DFT (LDA) run on ordered Ta₀.₅Nb₀.₅S₂ (space group #10) (remark: doubtful: it includes the strain energy of another functional's geometry) finished: formation energy referenced to the R-3m phases of TaS₂ and NbS₂ = -1.883 meV atom⁻¹